Computed values

[r²SCAN+rVV10//rev-vdW-DF2] HCHO* → CH₂* + O* on Rh(111) already carrying 11.9 × 10¹⁴ F adatoms/cm², supercell area of 1.01 nm² (remark: the same calculation in rev-vdW-DF2 missed its lab check on clean surfaces' barriers; the barrier may be too high, as the path starts above the reactants' lowest state; the layer rearranges into a higher form than its reference, and a lower one may exist; the slab's lower magnetic state isn't used): activation energy from the adsorbed reactant = 2.93 eV, reverse activation barrier from the separately adsorbed products = 1.74 eV, transition-state energy relative to the gas-phase reactant = 1.50 eV, change in transition-state energy from the clean surface, with both energies relative to the gas = 1.75 eV
[r²SCAN+rVV10//rev-vdW-DF2] the reaction Ir(EtCp)(CO)2* → Ir(CO)2* + (EtCp)* on Ir(111) (remark: the same calculation in rev-vdW-DF2 missed its lab check; an adsorbate's ring lies on the surface, and has nearly left its metal): activation energy from the adsorbed reactant = 0.41 eV